Task: estimate the r²SCAN with HSE06 band edges result for a beryllium-on-boron substitution in rhombohedral sodium metathioborate in R-3c, rhombohedral.
Answer: photoluminescence linewidth at 300 K for recombination of a conduction-band electron with the defect in charge state 0 0.48 eV

Task: estimate the HSE06 result for a chlorine-on-oxygen substitution in orthorhombic lanthanum selenite in Pnma, orthorhombic (site 4c at 0.16 0.25 0.07).
Answer: (0/+) thermodynamic transition level above the valence band edge 1.90 eV, donor ionization energy (0/+) 3.15 eV, acceptor ionization energy (-/0) 2.67 eV and (-/0) thermodynamic transition level below the conduction band edge 2.38 eV

Q: What does r²SCAN with HSE06 band edges give for a chromium-on-magnesium substitution in brannerite-type magnesium metavanadate (remark: further charges may be stable)?
A: The photoluminescence linewidth at 300 K for recombination of a conduction-band electron with the defect in charge state +4 is 0.54 eV.

Task: estimate the r²SCAN+rVV10 with HSE06 band edges result for a silicon-on-gallium substitution in orthorhombic Bi3GaS6 in Cmc21, orthorhombic (in the growth that favours it most).
Answer: defect formation enthalpy with the Fermi energy at midgap -0.33 eV

Task: estimate the HSE06 result for the (100) surface of BaGaSbO5 in C2/c (ending in O over O and BaGaSbO, from the bulk band edges).
Answer: electron affinity (EA) 3.77 eV

Task: estimate the HSE06 result for tetragonal Ag2CuPSe4(110) in I-4, tetragonal (top layer Se, then AgCu, from the bulk band edges).
Answer: ionization potential 6.46 eV

Q: What does r²SCAN+rVV10 give for orthorhombic NiTe2Ti in Pmna, orthorhombic?
A: The Fermi-level DOS including spin-orbit effects is 0.23 per eV per atom.

Task: estimate the r²SCAN+U result for a neutral vacancy on the molybdenum sublattice in alpha-nickel molybdate (site 4i at 0.22 0 0.86, Mo-rich).
Answer: defect formation enthalpy ΔH_f 10.39 eV

Q: What does HSE06 give for a titanium-on-niobium substitution in rhombohedral lithium hexachloroniobate in R-3, rhombohedral (remark: The perfect crystal gains by a distortion that a defect or a carrier set off in another calculation, so it is probably unstable at 0 K, and these numbers are for the undistorted form)?
A: The (-/+) thermodynamic transition level above the valence band edge is 1.09 eV and the (-/+) thermodynamic transition level below the conduction band edge is 2.04 eV.

Task: estimate the HSE06 result for interstitial H next to interstitial H in monoclinic HfO2 in P21/c.
Answer: metastable (2-/-) thermodynamic transition level above the valence band edge 3.69 eV and metastable (2-/-) thermodynamic transition level below the conduction band edge 1.99 eV

Task: estimate the r²SCAN+rVV10 result for the (0001) surface of BiSb3Te6 in R3m (ending in Te over Sb, Te, Sb, Te, Te and Sb, from the bulk band edges).
Answer: electron affinity (EA) 4.35 eV

Task: estimate the r²SCAN result for a random substitutional alloy of LaIn0.5Y0.5O3 in Pnma, orthorhombic.
Answer: formation enthalpy -3.27 eV per atom